Formula; System; Functional; Remark; Result
amorphous InGaZnO4 (cooled at 270 K/ps); O atom (bonded to 1 In, 1 Ga and 1 Zn at 1.85 to 2.15 Å), defect-free, quenched sample 5; r²SCAN; "such values missed their lab check; a learned potential made the glass"; "C_Q(¹⁷O) 4.50 MHz; η (EFG) 0.10"
amorphous In-Zn oxide (In:Zn = 5:1); "O atom (bonded to 3 In and 1 Zn; 3.56 Å from the defect) at interstitial H (charge +1; as a hydroxyl; nearest metals Zn at 2.2 Å, In at 2.5 Å, In at 2.5 Å, Zn at 2.7 Å and In at 2.8 Å)"; LAK on r2SCAN geometries; "such values missed their lab check; a learned potential made the glass; the sign means little, as η is near 1"; C_Q(¹⁷O) -1.41 MHz
a-In–Ga–Zn–O with cation ratio In:Ga:Zn = 2:1:1; O atom (bonded to 2 Ga and 1 Zn at 1.84 to 2.02 Å), pristine, quenched model 4; r²SCAN; "such values missed their lab check; a learned potential made the glass"; "C_Q(¹⁷O) 5.28 MHz; η (EFG) 0.05"
a-InGaO (In:Ga = 1:1); "O atom (bonded to 4 In; 3.56 Å from the defect) at an O vacancy (charge +2; the missing O was bonded to 2 In and 1 Ga; nearest metals In at 2.1 Å, In at 2.4 Å, Ga at 2.6 Å, Ga at 3.6 Å and In at 3.7 Å)"; r²SCAN; "such values missed their lab check; a learned potential made the glass; includes a lasting rearrangement of the glass"; "C_Q(¹⁷O) -2.95 MHz; η (EFG) 0.63"